Simulation summary

HBr adsorbed on Br-terminated Si(100)-(2×1) with one Br per dimer atom, coverage 0.85 per nm², intact; r2SCAN+rVV10; deformation energy of the surface 0.00 eV; deformation energy of the adsorbate 0.00 eV; interaction energy of the deformed adsorbate and surface -0.21 eV; nonlocal dispersion term of the adsorption energy -0.10 eV; zero-point energy change on adsorption 0.02 eV; highest harmonic wavenumber of the adsorbate 2582 cm-1
CHCHCHCHC(a) → CCHCHCHC(a) + H(a) on the Si-terminated (110) face of Mo5Si3; harmonic transition-state theory on optB88-vdW//rev-vdW-DF2 (remark: the same calculation in rev-vdW-DF2 missed its lab check on barriers); log10 of the forward rate constant in s⁻¹ (200 °C) 7.6; log10 of the forward rate constant in s⁻¹ (300 °C) 8.7; log10 of the forward rate constant in s⁻¹ (400 °C) 9.5; log10 of the backward rate constant in s⁻¹ (300 °C, per site at unit coverages) 6.1
bare Rh(111), C atom (bonded to H, 2 C and Co, and to Rh of the surface) of intact adsorbed CoCp2, coverage 1.01 per nm²; RPBE ΔSCF on r2SCAN+rVV10 geometries (remark: not checked against measurements; partly dissociated, with a bond stretched by over 18%; includes a rearrangement of the slab); core-level C 1s binding-energy shift (relative to C bonded to 4 H in gaseous CH4, after adding the adsorbate-free surface's work function) -1.49 eV
reaction Al(EtCp)Cl2* → Al(EtCp)Cl* + Cl* on Al-terminated Ni2Al3(10-11); r2SCAN+rVV10//rev-vdW-DF2 (remark: the same calculation in rev-vdW-DF2 missed its lab check); activation barrier from the adsorbed reactant 0.25 eV; energy of the transition state relative to the gas-phase reactant -2.23 eV
clean (0001) surface of ruthenium, band of the symmetric C-H stretch of CH3 bonded to three Ru (one mode per cell) at the reacting site after the step NMe2* → NMe* + CH3* (earlier: NMe2 is adsorbed alone), 1.0 nm² cell; PBEsol (remark: not checked against measurements; the product may have lower forms); infrared intensity (per cell, field normal to the surface) 0.0 km/mol
clean diamond(100)-(2×1) surface with symmetric dimers, Cl atom (bonded to Hf; Cl-Hf 2.35 Å) of intact adsorbed HfCl4, coverage 0.99 per nm²; r2SCAN ΔSCF on r2SCAN+rVV10 geometries (remark: its lab check passed, but had no case like this; a lower magnetic state wasn't used); core-level Cl 2p3/2 binding energy (from the vacuum level of the adsorbate-free surface, calibrated to one measured line) 204.17 eV
a-GaZnO (Ga:Zn = 1:1), Ga atom (bonded to 4 O; 3.63 Å from the defect) at an O vacancy (charge +2; the missing O was bonded to 1 Ga and 2 Zn; nearest metals Ga at 2.3 Å, Zn at 2.4 Å, Zn at 2.9 Å, Ga at 2.9 Å and Ga at 3.1 Å); r²SCAN (remark: not checked against measurements; a learned potential made the glass; without the cell's charged background, about 0.2 eV higher per unit of positive charge; with the core hole its sign may differ); initial-state Ga 1s binding-energy shift (relative to its element's mean in the defect-free film) 0.28 eV; initial-state Ga 1s binding-energy shift (relative to the same atom without the defect) 0.06 eV
WC [P-6m2, no. 187], WC-type structure, under a constant hydrostatic pressure of 4 GPa, in shear on (0001) along [1-100], other stresses relaxed, stress and strain counted from the hydrostatic state; r²SCAN; distance between the W-C neighbours that the load stretches most (at 14% shear strain) 2.424 Å; distance between the W-C neighbours that the load stretches most (at 15.7% shear strain) 2.477 Å; distance between the W-C neighbours that the load stretches most (at 17.5% shear strain) 2.539 Å; distance between the W-C neighbours that the load stretches most (at 21% shear strain) 2.657 Å
(100)-oriented Si0.5Ge0.5 with every surface dimer passivated as Si–OH and Ge–H, on alternate sides of the dimer row, etch step (*Ge)2(*GeH)Si(OH) + H2O(g) + H2O(g) → (*Ge)2Si(OH)2 + *GeH2 + H2O(g) (H2O breaking the Si-Ge dimer bond, with a second H2O as the proton's relay), at the Si that starts bonded to O at 1.66, Ge at 2.39, Ge at 2.39 and Ge at 2.46 Å, whose 2.46 Å bond breaks, 1.22 nm² cell; rev-vdW-DF2//r2SCAN+rVV10 (remark: r2SCAN+rVV10 missed its lab check on barriers; a higher saddle may lie on the way; one random arrangement of the alloy); activation barrier (from the adsorbed state) 1.04 eV; transition-state energy (relative to the separated reactants) -0.24 eV; reverse barrier (from the adsorbed products) 0.89 eV
amorphous ZrO2 on amorphous SiO2, Zr atom (bonded to 7 O at 1.96 to 2.46 Å; 2.7 Å from the defect's centre; 0.9 Å into the amorphous ZrO2 from the interface) at an O vacancy (charge +2; 2.8 Å into the amorphous ZrO2 from the interface) in a stack; HSE06 (remark: one small model of the interface; includes a wider rearrangement of the stack; atoms move off their sites); intrinsic-atomic-orbital (IAO) charge of Zr (ground state) 1.66 e
diffusion of the pair of substitutional P and a vacancy on Si sites along the coincidence interface of tetragonal MoSi2(110) with Ti-terminated TiN(111), matched at 4:9 surface cells, rotated by 0.1°, TiN strained by 0.9% and 0.6%; r²SCAN (remark: this method missed its lab check; an idealized interface); migration barrier (along [-111]) 2.11 eV; migration barrier (in the plane, perpendicular to [-111]) 2.11 eV; migration barrier in the easiest direction minus the bulk's 1.26 eV; migration barrier in the easiest direction minus the bulk's, plus the segregation energy -0.19 eV
alpha-Al2O3 [R-3c], P on O's site, charge -1; HSE06 (partly with r2SCAN force constants) + T-matrix (remark: not checked against measurements; the defect's scattering is probably a little low; a charged defect's resonance can depend on the cell's size); lowest resonant phonon-scattering frequency (sharp or broad, from the scattering phase shifts) 4.8 THz